Calculated properties

diffusion of the interstitial H along the Σ19 (331)[1-10] symmetric tilt grain boundary in diamond-cubic Si, charge -1 | DFT (r2SCAN) (remark: not checked against measurements; no finite-size charge correction) | energy barrier to migration along [11̄0]: 0.24 eV
diffusion of the pair of substitutional Mo and a vacancy on Al sites along the (211) twin boundary in θ-CuAl2 | DFT (r2SCAN) (remark: not checked against measurements; a lower path may exist) | energy barrier to migration along [011̄]: 1.50 eV | in-plane diffusion barrier normal to [011̄]: 1.50 eV | migration barrier along the easiest direction, referenced to bulk: 0.03 eV | migration barrier in the easiest direction minus the bulk's, plus the segregation energy: -0.67 eV
N_i migration along the (111) twin boundary of MnP-structure NiSi | DFT (r2SCAN) (remark: not checked against measurements) | energy barrier to migration along [11̄0]: 1.66 eV | in-plane diffusion barrier normal to [11̄0]: 1.66 eV | migration barrier along the easiest direction, referenced to bulk: 0.77 eV | migration barrier in the easiest direction minus the bulk's, plus the segregation energy: -0.33 eV
diffusion of the interstitial N along the coincidence interface of Al3Sc(111) with Ru(0001), matched at 3:13 surface cells, rotated by 16.1°, Ru strained by 2.7% and 2.7% | DFT (PBEsol) (remark: the same calculation in r2SCAN missed its lab check; an idealized interface) | energy barrier to migration along [101̄]: 1.09 eV | energy barrier to migration along [1̄21̄]: 1.09 eV | migration barrier along the easiest direction, referenced to bulk: -0.01 eV | migration barrier in the easiest direction minus the bulk's, plus the segregation energy: -0.62 eV
tantalum diboride (TaB₂) (P6/mmm), interstitial Be diffusion | PBEsol on r2SCAN geometries (remark: not checked against measurements) | migration energy for three-dimensional diffusion: 1.98 eV | highest saddle-point energy along the Be diffusion path relative to bulk Be: 6.97 eV | relative energy of the true interstitial configuration, referenced to the most stable configuration with the atom on a host site: 1.44 eV | diffusion barrier between interstitial sites, excluding paths that rest on a host atom's site: 0.54 eV
diffusion of the pair of substitutional P and a vacancy on Si sites along the (112)[1-10] symmetric tilt grain boundary in C11b MoSi2 | RPBE (remark: not checked against measurements) | energy barrier to migration along [11̄0]: 1.72 eV | energy barrier to migration along [111̄]: 2.40 eV | migration barrier along the easiest direction, referenced to bulk: 0.95 eV | migration barrier in the easiest direction minus the bulk's, plus the segregation energy: -0.88 eV
tetragonal rutile tin dioxide, interstitial Au diffusion, path: the lowest for long-range travel along one line, charge +3 | DFT (PBEsol) (remark: not checked against measurements) | Em: 0.78 eV | volume of migration, defined as +∂Em/∂p: -0.2 Å3 | strain derivative of the migration barrier for biaxial strain in the (001) plane (tensile positive): -31 meV/% | dE_m/dε (uniaxial stress ∥ [100], tensile ε > 0): -6 meV/%
tungsten (W) (Im3̄m), vacancy-mediated Ta diffusion on the W sublattice, path: the lowest for long-range travel | RPBE | Em: 1.67 eV
NbAl3 (I4/mmm), Zn migration by the vacancy mechanism, on Al's site, paired with a vacancy of Al | PBEsol on r2SCAN geometries (remark: not checked against measurements; activation energies built on it missed their lab check) | in-plane migration barrier, (001) plane: 1.08 eV | upper bound on the migration barrier for three-dimensional diffusion: 1.25 eV | highest saddle-point energy for solute jumps, relative to the most stable solute–vacancy pair: 1.08 eV
Ta₄N₃ (tantalum nitride) (I4/mmm), interstitial Na diffusion, vacancy-ordered rock-salt structure | optB86b-vdW on r2SCAN geometries (remark: not checked against measurements) | in-plane migration barrier, (001) plane: 2.35 eV | migration energy for three-dimensional diffusion: 2.87 eV | highest saddle-point energy along the Na diffusion path relative to bulk Na: 10.84 eV
diffusion of the pair of substitutional S and a vacancy on Al sites along the Σ5 (310)[001] symmetric tilt grain boundary in CsCl-type IrAl | DFT (r2SCAN) (remark: not checked against measurements; a path might leave an antisite behind) | energy barrier to migration along [13̄0]: 4.96 eV | migration barrier along the easiest direction, referenced to bulk: -0.21 eV | migration barrier in the easiest direction minus the bulk's, plus the segregation energy: -2.43 eV
MoN (Pnma), Ta migration by the interstitial mechanism, axes b < c < a | PBEsol on r2SCAN geometries (remark: not checked against measurements; the perfect host can distort, which makes this less sure) | activation energy for migration in the [100] direction: 2.19 eV | migration energy for three-dimensional diffusion: 2.72 eV | highest saddle-point energy along the Ta diffusion path relative to bulk Ta: 9.41 eV | relative energy of the true interstitial configuration, referenced to the most stable configuration with the atom on a host site: 1.79 eV | diffusion barrier between interstitial sites, excluding paths that rest on a host atom's site: 3.83 eV
gold (Au) (Fm3̄m), Bi diffusion via vacancies, on Au's site, paired with a vacancy of Au | PBEsol on r2SCAN geometries (remark: not checked against measurements) | migration energy for three-dimensional diffusion: 0.64 eV | highest saddle-point energy for solute jumps, relative to the most stable solute–vacancy pair: 0.47 eV | Eb(solute–vacancy), with Eb > 0 for attraction: 0.26 eV
zirconium diboride (ZrB₂) (P6/mmm), interstitial Ti diffusion | DFT (r2SCAN) (remark: not checked against measurements; a lower path may be missing) | in-plane migration barrier, (001) plane: 0.92 eV | migration energy for three-dimensional diffusion: 1.09 eV
theta-alumina, interstitial N diffusion, path: the lowest for long-range travel along one line, charge -3 | DFT (PBEsol) (remark: not checked against measurements) | Em: 1.26 eV
zirconium disilicide (ZrSi₂) (Cmcm), Re diffusion via vacancies, on Zr's site, paired with a vacancy of Zr, axes c < a < b | PBEsol on r2SCAN geometries (remark: not checked against measurements; an upper bound; activation energies built on it missed their lab check) | activation energy for migration in the [100] direction: 4.26 eV | upper-bound migration barrier for diffusion in the (010) plane: 4.63 eV | highest saddle-point energy for solute jumps, relative to the most stable solute–vacancy pair: 3.70 eV
osmium (Os) (P6₃/mmc), Rh diffusion via vacancies, on Os's site, paired with a vacancy of Os | RPBE on r2SCAN geometries (remark: not checked against measurements) | in-plane migration barrier, (001) plane: 2.98 eV | upper bound on the migration barrier for three-dimensional diffusion: 3.15 eV | highest saddle-point energy for solute jumps, relative to the most stable solute–vacancy pair: 2.49 eV | Eb(solute–vacancy), with Eb > 0 for attraction: 0.18 eV
zinc-blende gallium arsenide, interstitial Ge diffusion, path: the lowest for long-range travel, charge 0 | DFT (PBEsol) | Em: 0.52 eV
diffusion of the pair of substitutional P and a vacancy on Si sites in bulk C54 TiSi2 | DFT (PBEsol) (remark: the same calculation in r2SCAN missed its lab check) | migration energy barrier: 0.67 eV
tantalum hemicarbide (Ta₂C) (P3̄m1), interstitial Rh diffusion | RPBE on r2SCAN geometries (remark: not checked against measurements) | in-plane migration barrier, (001) plane: 3.30 eV | upper bound on the migration barrier for three-dimensional diffusion: 3.66 eV | highest saddle-point energy along the Rh diffusion path relative to bulk Rh: 8.23 eV
vanadium aluminum carbide (V₂AlC) (P6₃/mmc), W diffusion via vacancies, on Al's site, paired with a vacancy of Al | DFT (r2SCAN) (remark: not checked against measurements; activation energies built on it missed their lab check) | in-plane migration barrier, (001) plane: 1.52 eV | highest saddle-point energy for solute jumps, relative to the most stable solute–vacancy pair: 1.52 eV
tantalum nitride (TaN) (P6̄2m), Sn diffusion via vacancies, on Ta's site, paired with a vacancy of Ta | optB86b-vdW on r2SCAN geometries (remark: not checked against measurements; activation energies built on it missed their lab check) | activation energy for migration in the [001] direction: 4.53 eV | upper bound on the migration barrier for three-dimensional diffusion: 7.00 eV | highest saddle-point energy for solute jumps, relative to the most stable solute–vacancy pair: 0.84 eV
diffusion of the pair of substitutional Zr and a vacancy on Ru sites in bulk CsCl-type RuAl | RPBE (remark: not checked against measurements) | migration energy barrier: 2.33 eV
Zr (P63/mmc), Fe migration by the interstitial mechanism | optB86b-vdW on r2SCAN geometries (remark: not checked against measurements; activation energies built on it missed their lab check) | activation energy for migration in the [001] direction: 0.37 eV | migration energy for three-dimensional diffusion: 0.37 eV